Calculated properties

Formula & Symmetry & Case & Method & Remark & Result \\
\hline
cubic diamond (carbon) & - & interstitial Ar atom (Ar(i)) & DD-RSH-CAM & the carriers may be the host's own; a lower state may be missing; this method missed its lab check on levels & ZPL of the conduction-band-to-defect transition (initial charge state +1) 3.99 eV; Franck–Condon relaxation energy on electron trapping by the +1 charge state 0.18 eV; avg. phonon energy (e⁻ capture at q = +1) 125 meV; lower-bound Huang-Rhys factor for capture of an electron by the defect with charge +1 1.4; classical nonradiative multiphonon (NMP) barrier for electron capture in charge state +1 20.34 eV; photoluminescence peak energy for radiative recombination of a conduction-band electron with the defect in charge state +1 3.81 eV \\
2H-molybdenum disulfide & No. 194 & Mo-site Ru (Ru(Mo)) & HSE06 & - & ZPL of the conduction-band-to-defect transition (initial charge state +1) 1.13 eV; Franck–Condon relaxation energy on electron trapping by the +1 charge state 0.21 eV; avg. phonon energy (e⁻ capture at q = +1) 23 meV; lower-bound Huang-Rhys factor for capture of an electron by the defect with charge +1 8.9; classical nonradiative multiphonon (NMP) barrier for electron capture in charge state +1 1.04 eV; photoluminescence peak energy for radiative recombination of a conduction-band electron with the defect in charge state +1 0.92 eV \\
t-hafnium oxide & - & Hf-site Nb (Nb(Hf)) & HSE06 & this method missed its lab check on levels & ZPL energy for hole capture by the 0 charge state 4.05 eV; relaxation energy for hole capture in charge state 0 1.16 eV; avg. phonon energy (h⁺ capture at q = 0) 68 meV; Huang–Rhys factor (lower bound) for hole capture in the 0 charge state 17.1; classical barrier for nonradiative hole capture in charge state 0 1.82 eV; PL peak position for radiative hole capture by the 0 charge state 2.90 eV \\
anatase (titanium dioxide) & - & interstitial Cl atom (Cl(i)) & DD-RSH-CAM & a lower state may be missing; a charge may not be stable; this method missed its lab check on levels & ZPL energy for hole capture by the -1 charge state 3.09 eV; relaxation energy for hole capture in charge state -1 1.58 eV; avg. phonon energy (h⁺ capture at q = -1) 55 meV; Huang–Rhys factor (lower bound) for hole capture in the -1 charge state 28.5; classical barrier for nonradiative hole capture in charge state -1 0.36 eV; PL peak position for radiative hole capture by the -1 charge state 1.51 eV \\
h-BN & P63/mmc & interstitial Na & HSE06 & a lower state may be missing; this method missed its lab check on levels & ZPL energy for hole capture by the 0 charge state 5.26 eV; relaxation energy for hole capture in charge state 0 0.76 eV; avg. phonon energy (h⁺ capture at q = 0) 102 meV; Huang–Rhys factor (lower bound) for hole capture in the 0 charge state 7.4; classical barrier for nonradiative hole capture in charge state 0 6.69 eV; PL peak position for radiative hole capture by the 0 charge state 4.50 eV \\
4H-silicon carbide & - & C-site Ru (Ru(C)), Wyckoff 2a site, 4-fold coordinated by Si, mean neighbour distance 1.89 Å & DD-RSH-CAM & - & ZPL of the conduction-band-to-defect transition (initial charge state +1) 2.26 eV; Franck–Condon relaxation energy on electron trapping by the +1 charge state 0.60 eV; avg. phonon energy (e⁻ capture at q = +1) 62 meV; classical nonradiative multiphonon (NMP) barrier for electron capture in charge state +1 1.16 eV; photoluminescence peak energy for radiative recombination of a conduction-band electron with the defect in charge state +1 1.67 eV; free-to-bound emission linewidth at 300 K (electron capture in charge state +1) 0.50 eV \\
aluminum antimonide & No. 216 & Al-site Fe (Fe(Al)) & r2SCAN+rVV10 with HSE06 band edges & this method missed its lab check on levels & ZPL of the conduction-band-to-defect transition (initial charge state 0) 0.98 eV; Franck–Condon relaxation energy on electron trapping by the 0 charge state 0.10 eV; free-to-bound emission linewidth at 300 K (electron capture in charge state 0) 0.17 eV \\
alpha-quartz silica & - & Si-site Zr (Zr(Si)) & r2SCAN with HSE06 band edges + a polaron self-interaction correction & - & ZPL of the conduction-band-to-defect transition (initial charge state +1) 6.80 eV; Franck–Condon relaxation energy on electron trapping by the +1 charge state 3.24 eV; avg. phonon energy (e⁻ capture at q = +1) 49 meV; classical nonradiative multiphonon (NMP) barrier for electron capture in charge state +1 0.98 eV; free-to-bound emission linewidth at 300 K (electron capture in charge state +1) 1.09 eV \\
wurtzite CdS & P63mc & interstitial Ru & HSE06 & a lower state may be missing; this method missed its lab check on levels & ZPL energy for hole capture by the 0 charge state 1.93 eV; relaxation energy for hole capture in charge state 0 0.47 eV; avg. phonon energy (h⁺ capture at q = 0) 23 meV; classical barrier for nonradiative hole capture in charge state 0 1.14 eV; PL peak position for radiative hole capture by the 0 charge state 1.46 eV; PL FWHM (300 K, hole capture, initial charge 0) 0.38 eV \\
hafnon (hafnium silicate) & - & Si-site In (In(Si)) & r2SCAN with HSE06 band edges + a polaron self-interaction correction & this method missed its lab check on levels & ZPL of the conduction-band-to-defect transition (initial charge state 0) 5.88 eV; Franck–Condon relaxation energy on electron trapping by the 0 charge state 1.35 eV; avg. phonon energy (e⁻ capture at q = 0) 72 meV; classical nonradiative multiphonon (NMP) barrier for electron capture in charge state 0 3.78 eV; free-to-bound emission linewidth at 300 K (electron capture in charge state 0) 0.78 eV \\
tetragonal BaTiO3 & P4mm & Cu on Ti's site & HSE06 & the perfect host is probably unstable at 0 K; this method missed its lab check on levels & ZPL energy for hole capture by the -3 charge state 2.72 eV; relaxation energy for hole capture in charge state -3 1.02 eV; avg. phonon energy (h⁺ capture at q = -3) 73 meV; Huang–Rhys factor (lower bound) for hole capture in the -3 charge state 14.0; classical barrier for nonradiative hole capture in charge state -3 0.71 eV; PL peak position for radiative hole capture by the -3 charge state 1.70 eV \\
corundum-type gallium oxide & - & Ga-site Pd (Pd(Ga)) & r2SCAN with HSE06 band edges & - & ZPL energy for hole capture by the 0 charge state 2.97 eV; relaxation energy for hole capture in charge state 0 1.06 eV; avg. phonon energy (h⁺ capture at q = 0) 61 meV; Huang–Rhys factor (lower bound) for hole capture in the 0 charge state 17.3; classical barrier for nonradiative hole capture in charge state 0 0.85 eV; PL FWHM (300 K, hole capture, initial charge 0) 0.66 eV \\
HfZrO4 & P21 & C on Zr's site, an ordered alloy & DD-RSH-CAM & a charge may not be stable & ZPL of the conduction-band-to-defect transition (initial charge state +1) 5.06 eV; Franck–Condon relaxation energy on electron trapping by the +1 charge state 1.48 eV; avg. phonon energy (e⁻ capture at q = +1) 55 meV; lower-bound Huang-Rhys factor for capture of an electron by the defect with charge +1 26.8; classical nonradiative multiphonon (NMP) barrier for electron capture in charge state +1 2.17 eV; photoluminescence peak energy for radiative recombination of a conduction-band electron with the defect in charge state +1 3.58 eV \\
zinc-blende ZnSe & - & interstitial Ti atom (Ti(i)) & r2SCAN with HSE06 band edges & a lower state may be missing & ZPL energy for hole capture by the +1 charge state 1.42 eV; relaxation energy for hole capture in charge state +1 0.28 eV; avg. phonon energy (h⁺ capture at q = +1) 24 meV; Huang–Rhys factor (lower bound) for hole capture in the +1 charge state 11.4; classical barrier for nonradiative hole capture in charge state +1 1.18 eV; PL FWHM (300 K, hole capture, initial charge +1) 0.29 eV \\
fluorite calcium fluoride & - & Ca-site P (P(Ca)) & r2SCAN with HSE06 band edges & - & ZPL energy for hole capture by the 0 charge state 5.56 eV; relaxation energy for hole capture in charge state 0 2.62 eV; avg. phonon energy (h⁺ capture at q = 0) 35 meV; Huang–Rhys factor (lower bound) for hole capture in the 0 charge state 74.8; classical barrier for nonradiative hole capture in charge state 0 0.83 eV; PL FWHM (300 K, hole capture, initial charge 0) 0.93 eV \\
t-zirconia & - & interstitial Ag atom (Ag(i)) & r2SCAN with HSE06 band edges & a lower state may be missing; a charge may not be stable & ZPL of the conduction-band-to-defect transition (initial charge state +2) 4.19 eV; Franck–Condon relaxation energy on electron trapping by the +2 charge state 1.09 eV; avg. phonon energy (e⁻ capture at q = +2) 55 meV; lower-bound Huang-Rhys factor for capture of an electron by the defect with charge +2 19.8; classical nonradiative multiphonon (NMP) barrier for electron capture in charge state +2 2.21 eV; free-to-bound emission linewidth at 300 K (electron capture in charge state +2) 0.65 eV \\
diamond-cubic germanium & - & substitutional Pd (Pd(Ge)) & r2SCAN with HSE06 band edges & an unsure finite-size correction; this method missed its lab check on levels & ZPL energy for hole capture by the -1 charge state 0.46 eV; relaxation energy for hole capture in charge state -1 0.11 eV; avg. phonon energy (h⁺ capture at q = -1) 23 meV; Huang–Rhys factor (lower bound) for hole capture in the -1 charge state 4.7; classical barrier for nonradiative hole capture in charge state -1 0.29 eV; PL FWHM (300 K, hole capture, initial charge -1) 0.18 eV \\
tetragonal PbTiO3 & P4mm & Cr on Pb's site & r2SCAN with HSE06 band edges & this method missed its lab check on levels & ZPL energy for hole capture by the 0 charge state 1.55 eV; relaxation energy for hole capture in charge state 0 1.08 eV; avg. phonon energy (h⁺ capture at q = 0) 54 meV; classical barrier for nonradiative hole capture in charge state 0 0.05 eV \\
α-Si3N4 & P31c & Ir on Si's site, on the 6c site with 4 N neighbours at a mean 1.74 Å & HSE06 & - & ZPL energy for hole capture by the -1 charge state 3.20 eV; relaxation energy for hole capture in charge state -1 0.81 eV; avg. phonon energy (h⁺ capture at q = -1) 86 meV; Huang–Rhys factor (lower bound) for hole capture in the -1 charge state 9.4; classical barrier for nonradiative hole capture in charge state -1 1.79 eV; PL peak position for radiative hole capture by the -1 charge state 2.40 eV \\
alpha-tellurium dioxide & No. 92 & Te-site P (P(Te)) & HSE06 & a charge may not be stable; not checked against measurements & ZPL energy for hole capture by the -1 charge state 2.36 eV; relaxation energy for hole capture in charge state -1 0.83 eV; avg. phonon energy (h⁺ capture at q = -1) 60 meV; classical barrier for nonradiative hole capture in charge state -1 0.69 eV; PL peak position for radiative hole capture by the -1 charge state 1.52 eV; PL FWHM (300 K, hole capture, initial charge -1) 0.58 eV \\
zinc-blende gallium phosphide & No. 216 & interstitial C atom (C(i)) & r2SCAN with HSE06 band edges & a lower state may be missing & ZPL of the conduction-band-to-defect transition (initial charge state +1) 1.32 eV; Franck–Condon relaxation energy on electron trapping by the +1 charge state 0.79 eV; free-to-bound emission linewidth at 300 K (electron capture in charge state +1) 0.48 eV \\
Si2ON2 & Cmc21 & Hf on Si's site & DD-RSH-CAM & - & ZPL of the conduction-band-to-defect transition (initial charge state +1) 7.19 eV; Franck–Condon relaxation energy on electron trapping by the +1 charge state 1.31 eV; avg. phonon energy (e⁻ capture at q = +1) 94 meV; lower-bound Huang-Rhys factor for capture of an electron by the defect with charge +1 13.9; classical nonradiative multiphonon (NMP) barrier for electron capture in charge state +1 6.60 eV; photoluminescence peak energy for radiative recombination of a conduction-band electron with the defect in charge state +1 5.88 eV \\
alpha-aluminum fluoride & - & Al-site W (W(Al)) & DD-RSH-CAM & - & ZPL energy for hole capture by the 0 charge state 8.39 eV; relaxation energy for hole capture in charge state 0 1.51 eV; avg. phonon energy (h⁺ capture at q = 0) 91 meV; Huang–Rhys factor (lower bound) for hole capture in the 0 charge state 16.7; classical barrier for nonradiative hole capture in charge state 0 7.83 eV; PL peak position for radiative hole capture by the 0 charge state 6.88 eV \\
hexagonal germanium dioxide & - & Ge-site Hf (Hf(Ge)) & r2SCAN with HSE06 band edges + a polaron self-interaction correction & - & ZPL of the conduction-band-to-defect transition (initial charge state +1) 4.47 eV; Franck–Condon relaxation energy on electron trapping by the +1 charge state 1.87 eV; avg. phonon energy (e⁻ capture at q = +1) 43 meV; classical nonradiative multiphonon (NMP) barrier for electron capture in charge state +1 0.90 eV; free-to-bound emission linewidth at 300 K (electron capture in charge state +1) 0.81 eV \\